DFT results

When the ordered PbS₀.₂₅Se₀.₅Te₀.₂₅(100) surface (C2/m, no. 12) (t_film = 7.1 Å) is calculated with PBE0@PBE, the EA is 4.43 eV.

When the (100) surface of PdSe2 (Pa-3) (12.4 Å film) is calculated with PET-OMat-S (machine-learned potential), the surface energy σ is 0.20 J m-2.